DFT results

With r2SCAN+rVV10, we obtain for an S atom (bonded to O and Hf of the surface) of adsorbed atomic S on hydroxyl-covered monoclinic HfO$_{2}$(-111) with OH densities of 2.3 nm⁻² (terminal) and 2.3 nm⁻² (bridging) (adsorbed at an areal density of 0.76/nm²) (remark: a bond of the surface opens) a bond length between adsorbate S and surface O of 1.73 Å, a bond length between adsorbate S and surface Hf of 2.59 Å and a height above the topmost non-hydrogen atom of the adsorbate-free surface of 0.2 Å. Calculations on Na on the Zn site neighboring S on the O site in ZnO (zinc oxide) (q = +1, point group C1) with PBEsol at r2SCAN's lattice yield a bond length r(S–O) in the defect centre of 1.725 Å. With RPBE at r2SCAN's lattice, we obtain for Ga on the Si site neighboring S on the O site in α-quartz silica (space group P3$_{2}$21, no. 154) (q = +2, point group C1) a bond length r(S–O) in the defect centre of 1.620 Å.